Computed values

Calculations on C20H40CoN4O12 (P-1, #2) with r2SCAN+rVV10 yield a magnetisation of 0.053 T.
With r2SCAN+rVV10, we obtain for Cs2Np2VSe6 (C2/m, #12) a band centre from the valence band top (filled shells, V 3d) of -0.95 eV, an electrons per atom (filled shells, Se 4p) of 4.6 and a band centre from the valence band top (filled shells, Se 4p) of -2.48 eV.
With r2SCAN, we obtain for SrCuZn3 (Cmcm, #63) a formation energy of -0.18 eV/atom.
Calculations on Zn2CrTa2O8 (P-1, #2) with r2SCAN+U shifted to the HSE06 gap yield a refractive index at 589 nm (at 22° from c) of 2.15, a refractive index at 589 nm (at 4° from a) of 2.18 and a refractive index at 589 nm (at 38° from b) of 2.30.
With r2SCAN+rVV10, we obtain for C3H5AgOS2 (P21/c, #14) a shear modulus of 7.3 GPa, a Young's modulus of 18.8 GPa, a Poisson ratio of 0.29, a density of 2.70 g/cm³, a hydrostatic bulk modulus of 14.1 GPa and a universal anisotropy index of 0.41.
With r2SCAN, we obtain for YMgB4 (Pbam) a states at the Fermi level per eV per atom of its element (Y 4d) of 0.26 and a states at the Fermi level per eV per atom of its element (B 2p) of 0.11.
With r2SCAN, we obtain for Ca2Pt2Au (C2/c, #15) a shear modulus of 30.0 GPa, a Young's modulus of 80.5 GPa, a Poisson ratio of 0.34, a density of 10.4 g/cm³, a hydrostatic bulk modulus of 84.2 GPa and a universal anisotropy index of 0.41.
With r2SCAN, we obtain for CuCd2(PO4)2 (P-1, #2) a hole mass (at 7° from a) of 1.6 m_e and a hole mass (at 5° from [01−1]) of 16 m_e.
With r2SCAN, we obtain for SrMgBiI (R-3m) a r2SCAN gap without the coupling of 1.71 eV.
Calculations on Ti4NiZn (P4/mmm, #123) with r2SCAN yield a volume of 15.2 Å³/atom.
Calculations on Ni3GeTe2 (P63/mmc, #194) with HSE06 yield a computed band gap of 0.00 eV.
Calculations on ThSc2 (R-3m, #166) with r2SCAN yield a wavelength (dip in reflectance) of 660 nm and a reflectance (dip in reflectance) of 63 %.